Calculated properties

We ran a mean-field microkinetic model on rev-vdW-DF2 (worse than guessing on published processes) on thermal atomic layer deposition of nickel on Ni(111) from cyclopentadienylnickel nitrosyl and then H2O2 (doses: 10 Pa for 2 s then 100 Pa for 10 s, with 5 s purges) (remark: this model missed its lab check; may miss an oxide, with no Hubbard U; the model has no sink for the precursor's carbon, so any that stays limits growth; no sign that the precursor is stable; the precursor may go on decomposing, so the real window may end far lower; the film may be impure) and found that its maximum ALD window temperature in a 50–400 °C scan is 400 °C.